Calculated properties

At the PET-OMat-S (machine-learned potential) level, neutral antisite P on the Sn sublattice (P_Sn) in Ba₄SnP in P4/mmm (pure-element reservoirs, 24-atom supercell) shows a defect formation energy of -0.6 eV.

At the DFT (PBEsol) level, a neutral Sn interstitial (Snᵢ) in ordered Sn₀.₁₂₅Ge₀.₈₁₂₅Si₀.₀₆₂₅ in Cm (pure-element reservoirs, 32-atom supercell) (remark: doubtful: it relaxed to a cell whose proportions differ from the given one's by over 8%) shows a defect formation energy of 2.9 eV.

At the r2SCAN meta-GGA level, a neutral vacancy on the Mo sublattice (V_Mo) (next to 6 Se) in a sheet of NbMo₂Se₄Te₂ (pure-element reservoirs, 27-atom supercell) shows a defect formation energy of 4.8 eV.

According to r2SCAN meta-GGA, a neutral vacancy on the Ga sublattice (V_Ga) in GaAl₅N₆ in Amm2 (pure-element reservoirs, 48-atom supercell) has a defect formation energy of 6.1 eV.

At the MACE-MPA-0 (machine-learned potential) level, neutral antisite Zr on the In sublattice (Zr_In) in Y₃In₃ZrTe₈ in R3̄m (pure-element reservoirs, 30-atom supercell) shows a defect formation energy of 1.0 eV.

According to SevenNet-0+D3(BJ) (machine-learned potential), a neutral vacancy on the Hf sublattice (v_Hf) in Hf₂VSnS₈ in P2/m (pure-element reservoirs, 36-atom supercell) (remark: doubtful) has a defect formation energy of 7.1 eV.

At the DFT (PBEsol) level, a neutral vacancy on the As sublattice (V_As) in SrBiAsO₅ in P1̄ (pure-element reservoirs, 32-atom supercell) shows a defect formation energy of 7.4 eV.

According to SevenNet-l3i5 (machine-learned potential), a neutral vacancy on the Sc sublattice (V_Sc) in ScAuIn in P6̄2m (pure-element reservoirs, 27-atom supercell) has a defect formation energy of 1.9 eV.

At the DFT (PBEsol) level, a neutral vacancy on the Ir sublattice (V_Ir) in Ca₂Ir₃O₈ in R3̄m (pure-element reservoirs, 26-atom supercell) shows a defect formation energy of 2.5 eV.

At the SevenNet-0 (machine-learned potential) level, neutral antisite Nb on the Pd sublattice (Nb_Pd) in NbPdGe in P6̄2m (pure-element reservoirs, 27-atom supercell) shows a defect formation energy of 0.2 eV.

At the r2SCAN+D3(BJ)-ATM level, a neutral vacancy on the S sublattice (V_S) in AuAlS₂ in P2/c (pure-element reservoirs, 32-atom supercell) (remark: doubtful: it includes the strain energy of another functional's geometry) shows a defect formation energy of 2.1 eV.

According to SCAN+rVV10, a neutral H interstitial in Mg3Y3CuGe2 in P-62m (27-atom cell, from the pure elements) (remark: doubtful: it includes the strain energy of another functional's geometry) has a defect formation energy of -0.3 eV.

According to HSE06 hybrid DFT, a neutral As vacancy (site 3 of 4) in Ga8As5Sb3 in Pmm2 (32-atom cell, from the pure elements) (remark: doubtful: it includes the strain energy of another functional's geometry) has a defect formation energy of 3.6 eV.

According to DFT (PBEsol), a neutral vacancy on the Cd sublattice (V_Cd) (site 5 of 5) in Cd₅ZnSe₄Te₂ in Cm (pure-element reservoirs, 36-atom supercell) has a defect formation energy of 2.8 eV.

At the HSE06 hybrid DFT level, a neutral Sb interstitial (Sbᵢ) in ordered KPbAs₀.₅Sb₀.₅ in P3m1 (pure-element reservoirs, 24-atom supercell) (remark: doubtful: it includes the strain energy of another functional's geometry) shows a defect formation energy of 1.9 eV.

At the HSE06 hybrid DFT level, neutral antisite S on the Mg sublattice (S_Mg) in MgTa₂S₄ in Imm2 (pure-element reservoirs, 35-atom supercell) (remark: doubtful: it includes the strain energy of another functional's geometry) shows a defect formation energy of 2.3 eV.

According to DFT (PBEsol), a neutral vacancy on the C sublattice (V_C) in Nb₃CN₂ in P6̄m2 (pure-element reservoirs, 48-atom supercell) has a defect formation energy of 1.9 eV.

According to DFT (PBEsol), a neutral Sn vacancy (site 2 of 3) in Sr2MgGa3Sn4 in C222 (30-atom cell, from the pure elements) (remark: doubtful) has a defect formation energy of 0.2 eV.

According to r2SCAN+SOC, a neutral vacancy on the Rh sublattice (V_Rh) in Rh₂ZnIn₅ in P4₂/m (pure-element reservoirs, 32-atom supercell) (remark: doubtful: it includes the strain energy of another functional's geometry) has a defect formation energy of 1.8 eV.

According to r2SCAN+SOC, a neutral Rh-on-Al antisite (next to 5 Al, 4 Rh, 4 Ru and 1 Ta) in TaRu2RhAl2 in P4mm (48-atom cell, from the pure elements) (remark: doubtful: it includes the strain energy of another functional's geometry) has a defect formation energy of 2.3 eV.

According to r2SCAN meta-GGA, a neutral Ba vacancy (next to 4 Au and 3 Cu) in Ba2AuCu in Pmc21 (32-atom cell, from the pure elements) has a defect formation energy of 1.7 eV.

At the SevenNet-0 (machine-learned potential) level, a neutral Si vacancy (site 6 of 8) in Si8Ge5Sn3 in P1 (32-atom cell, from the pure elements) shows a defect formation energy of 0.5 eV.

According to r2SCAN+SOC, neutral antisite Al on the W sublattice (Al_W) in Ti₄WAl₂C₃ in R3m (pure-element reservoirs, 40-atom supercell) has a defect formation energy of 1.0 eV.

At the r2SCAN+D3(BJ)-ATM level, a neutral As vacancy (site 1 of 4) in GaAl7As4Sb4 in R3m (48-atom cell, from the pure elements) (remark: doubtful: it includes the strain energy of another functional's geometry) shows a defect formation energy of 4.7 eV.